When PdCo8 [I4/mmm] ((001) plane strained biaxially by +3%, remaining dimensions unchanged) is calculated with MEAM (force field) (remark: without LO-TO splitting), the ω_max(Γ) is 268 cm-1. We ran DFT-PBEsol on Pt6CdAg3 [Pm] (+1.5% biaxial strain in the (010) plane) and found that its atomic volume is 16 A^3/atom. When Ti3VC2Sn2 [P3m1] is calculated with DFT (LDA) (remark: doubtful: it includes the strain energy of another functional's geometry), the enthalpy of formation is -0.7 eV atom⁻¹. We ran rVV10 on LaSeBr [P4/nmm] and found that its frequency of the lowest Γ-point optical mode (negative values denote imaginary frequencies) is 58.03 cm-1. We ran DFT-HSE06 on NbN [I41md] (-1.2% biaxial strain in the (001) plane) and found that its calculated lowest direct bandgap is 1.323 eV. When InAl4P3Sb2 [R3m] is calculated with DFT-r2SCAN, the enthalpy of formation is -0.4 eV atom⁻¹. We ran r2SCAN+SOC on W5Au [Cmmm] and found that its atomic volume is 16 A^3/atom. We ran DFT-HSE06 on Zr2RuHg [P4/mmm] and found that its DOS within ~0.2 eV of E_F is 0.460 states/eV per atom, its ⟨v_F⟩ is 3.599 10⁵ m/s, its arithmetic mean of the Voigt and Reuss shear moduli is 51.57 GPa, its E_Hill is 138.4 GPa, its single-crystal elastic constant C11 is 248.5 GPa and its single-crystal elastic constant C12 is 85.84 GPa. We ran DFT-PBEsol on MgIn5O8 [F-43m] and found that its atomic volume is 14 A^3/atom. We ran DFT-r2SCAN on ScAlN2 [R3m] (-2% biaxial strain in the (11-20) plane) and found that its length of lattice vector c is 15.93 Å, its mass density is 3.413 g/cm³, its average nearest-neighbour interatomic distance is 1.923 Å, its shortest Sc–neighbor distance in the first coordination shell is 2.020 Å, its maximum first-shell bond length around scandium is 2.112 Å and its strain along the (11-20) plane normal is 1.625 %. When Cu3MoN4 [Pmn21] is calculated with r2SCAN+rVV10, the DOS within ~0.4 eV of E_F is 0.685 states/eV per atom. When InGa4Sb5 [Imm2] is calculated with PET-OMAD-S (machine-learned potential), the arithmetic mean of the Voigt and Reuss shear moduli is 24.16 GPa, the E_Hill is 61.68 GPa, the Voigt-Reuss-Hill Poisson ratio ν_VRH is 0.277, the calculated Vickers hardness (empirical relation) is 3.648 GPa, the longitudinal wave speed c_L in a polycrystal is 3.733 km s⁻¹ and the shear sound speed (polycrystalline) is 2.075 km s⁻¹. When MgZn2Te3 [P3m1] is calculated with DFT-HSE06, the enthalpy of formation is -0.7 eV atom⁻¹. We ran DFT-PBEsol on TiNbMo4 [P-3m1] and found that its single-crystal elastic constant C33 is 293.9 GPa, its single-crystal elastic constant C44 is 100.5 GPa, its Voigt-Reuss-Hill Poisson ratio ν_VRH is 0.345, its longitudinal wave speed c_L in a polycrystal is 6.053 km s⁻¹, its shear sound speed (polycrystalline) is 2.942 km s⁻¹ and its Debye temperature (elastic) is 394.0 K. When Ca2IrCdC [P4/mmm] is calculated with vdW-DF-cx, the DOS within ~0.2 eV of E_F is 0.428 states/eV per atom. When RbK3I4Br2Cl2 [P1] is calculated with DFT-PBEsol, the mean interatomic distance between potassium and its 5 nearest neighbouring atoms is 3.235 Å.